## Ti5NbPt6 (Cmmm, #65)
r2SCAN meta-GGA results
net spin moment: 0.13 μ_B/atom

## Na3Np2MoN6 (C2/m, #12)
r2SCAN meta-GGA results
net spin moment: 0.00 μ_B/atom

## CaBiMn2O6 (Pmn2_1, #31)
r2SCAN+U results
net spin moment: 0.70 μ_B/atom

## FeNi4Pt3 (C2/m, #12)
r2SCAN meta-GGA results
net spin moment: 0.91 μ_B/atom